Simulation summary

Compound  Space group  System  Theory  Result
TiSe3  Cmcm  +2.4% (010) biaxial strain  rev-vdW-DF2  DOS within ~0.2 eV of E_F 0.167 states/eV per atom; energy difference ΔE with respect to the unstrained lattice 6.887 meV per atom; half-trace of the in-plane stress tensor (compression negative) 2.284 GPa
Ga3Ti  Pm-3m  -  LDA  DOS within ~0.2 eV of E_F 0.578 states/eV per atom; mean Fermi speed 5.287 10⁵ m/s
InPd3Mg4  P4/mmm  uniaxial [001] strain of -2.4%  HLE17  DOS within ~0.2 eV of E_F 0.324 states/eV per atom
In2Ni2Na  C2/m  -  PBEsol+SOC  DOS within ~0.2 eV of E_F 0.574 states/eV per atom